DFT results

ZrSi2 in Cmcm, (010) surface, C49 structure, axes c < a < b, 22.3 Å slab, with a stepped cut in a cell of 3.67 × 7.37 Å, on one of the slab's two faces, for the Si atom 0.08 Å below the outermost atom | r²SCAN | Bader charge: -0.11 e | shortest Si-Si distance: 2.326 Å
diplatinum silicide in I4/mmm, (110)-oriented surface, 16.7 Å slab cut with a step profile, in-plane cell lengths 5.58 and 5.96 Å, Pt lying 1.03 Å inward of the outermost atom | r²SCAN | Bader charge: -0.84 e | shortest Pt-Si distance: 2.331 Å
LiNbO3 in R3c, (10-11) surface, LiNbO3-type structure, 16.9 Å slab, with a stepped cut in a cell of 5.50 × 9.11 Å at 94°, on one of the slab's two faces, for the outermost Li atom | r²SCAN (remark: may depend on the slab's thickness; the slab may have begun to change phase, so it may depend on the thickness) | Bader charge: 0.92 e | shortest Li-O distance: 1.891 Å